{"compound": "cubic K₃RbNa₄Te₄", "space_group": "P-43m, cubic", "method": "PBE+D3(BJ)", "remark": "doubtful: it includes the strain energy of another functional's geometry", "RbNaTe–KNaTe mixing energy (F-43m endmembers as reference) [meV atom⁻¹]": 1.161}